[HSE06-D3(BJ) on r2SCAN+rVV10 geometries] one HF molecule on free-standing monolayer h-BN with a triangular 16-atom hole (ten B and six N) whose 12 rim atoms are replaced by O, the defect, once relaxed, is different on its two sides, one of which is termed upper (remark: r2SCAN+rVV10 missed its lab check on the few such cases measured; partly strain, at r2SCAN+rVV10's lattice constant): barrier to pass through the sheet from its physisorption well on the upper side = 0.095 eV